DFT results

Calculations on Zn2InPN4 (#31) with r²SCAN yield a bulk elastic modulus of 180 GPa.
With r²SCAN, we obtain for Ca3Fe4V6O24 (#2) a site magnetic moment (max.) of 3.86 Bohr magnetons, a saturation magnetization of 0.00 T and an energy by which FM order is favored over the best competing order of -18 meV per magnetic atom.